When aluminum substituting for zinc together with added hydrogen near the amorphous HfO2/amorphous InGaZn4O7 interface (2.3 Å deep in a-InGaZn4O7, measured from interface 1) is calculated with HISS (remark: one site in one model; shallow levels aren't counted), the charge state stable throughout the band gap of amorphous InGaZn4O7 is 2 e.